| Formula | Symmetry | Case | Theory | Result |
|---|---|---|---|---|
| diamond-cubic Ge | Fd-3m | Al on Ge's site next to P on Ge's site, at the measured lattice, charge 0, C3v symmetry, atom: the defect's P, with 3 Ge and 1 Al as neighbours | r2SCAN | largest wavenumber from the one-atom partial Hessian (rest of the lattice frozen) 319 cm⁻¹; Einstein-oscillator wavenumber ν̃_E for one atom vibrating along its second-stiffest axis in an otherwise rigid lattice 307 cm⁻¹; Einstein wavenumber along the softest principal axis (all other atoms fixed) 307 cm⁻¹ |
| BN | F-43m | O on N's site next to S on N's site, charge 0, Cs symmetry, atom: the defect's O, with 3 B as neighbours | PBEsol at r2SCAN's lattice | largest wavenumber from the one-atom partial Hessian (rest of the lattice frozen) 804 cm⁻¹ |
| α-Al$_2$O$_3$ | R$\bar{3}$c | P dopant on an Al site (PAl), charge -2, C3 symmetry, atom: the defect's P, with 3 O as neighbours | r2SCAN | largest wavenumber from the one-atom partial Hessian (rest of the lattice frozen) 395 cm⁻¹; Einstein-oscillator wavenumber ν̃_E for one atom vibrating along its second-stiffest axis in an otherwise rigid lattice 353 cm⁻¹; Einstein wavenumber along the softest principal axis (all other atoms fixed) 353 cm⁻¹ |